First-principles data

Cu(111) on top of SiO2(0001) (quartz structure); r²SCAN+rVV10 (remark: this method failed a lab check: a work of adhesion's change between two substrates); work of separation 0.32 J/m²; work of adhesion (at most twice the metal's surface energy) 0.32 J/m²; contact angle 146 degrees; vs experiment: Cu on SiO2: work of adhesion = 0.5 J/m² (1423 K, liquid metal, contact angle)
TiAl(101) on top of ZrO2(001) (tetragonal zirconia structure); r²SCAN+rVV10 with HSE06 band edges; electron barrier 0.91 eV